Formula & Symmetry & System & Theory & Result \\
\hline
Fe4AgAl5 & P4/mmm & (101) surface, ending in Fe over Al & r2SCAN & perpendicular relaxation of the outermost iron atoms away from the slab's central plane 0.05 Å \\
Ba$_{2}$SiS$_{4}$(101) surface & Pnma & terminated by 2 S, with Ba and S beneath & r2SCAN+rVV10 & calculated band gap energy at the crystal face 2.61 eV \\